| compound | symmetry | theory | volume [Å³ per atom] |
|---|---|---|---|
| Zr$_{2}$W$_{3}$TiC$_{6}$ | P4mm | PET-OMat-S (machine-learned potential) | 11.2 |